We ran DFT (r2SCAN) on Pd3Te2 (space group Cmcm) and found that its square root of the per-axis mean-square displacement (MSD) of Pd at 298 K is 0.113 Å and its square root of the per-axis mean-square displacement (MSD) of Te at 298 K is 0.100 Å. When K2PdAs2 (space group Cmcm) is calculated with r2SCAN+rVV10, the square root of the per-axis mean-square displacement (MSD) of K at 298 K is 0.161 Å, the square root of the per-axis mean-square displacement (MSD) of Pd at 298 K is 0.129 Å and the square root of the per-axis mean-square displacement (MSD) of As at 298 K is 0.134 Å.